{"compound": "PtRhRu₂", "space_group": "No. 99", "method": "r²SCAN", "enthalpy of formation [eV/atom]": -0.01}
{"compound": "CoAs", "space_group": "P63/mmc", "method": "MACE-MPA-0 (machine-learned potential)", "enthalpy of formation [eV/atom]": -0.26, "observed": "CoAs (Pnma): formation enthalpy -40.6 kJ/mol (298.15 K)"}
{"compound": "PbSn₃Te₄", "space_group": "No. 221", "method": "PBEsol", "enthalpy of formation [eV/atom]": -0.31}
{"compound": "B2 MgSc", "method": "optB88-vdW", "enthalpy of formation [eV/atom]": -0.02}
{"compound": "GeNNaO", "space_group": "No. 160", "method": "LAK", "enthalpy of formation [eV/atom]": -0.29}
{"compound": "NbTiCN", "space_group": "P3m1", "method": "r²SCAN", "enthalpy of formation [eV/atom]": -0.96}
{"compound": "HfNTa", "space_group": "No. 129", "method": "r²SCAN", "enthalpy of formation [eV/atom]": -0.81}
{"compound": "Pb₂Te₃Zn", "space_group": "No. 164", "method": "PBEsol", "enthalpy of formation [eV/atom]": -0.27}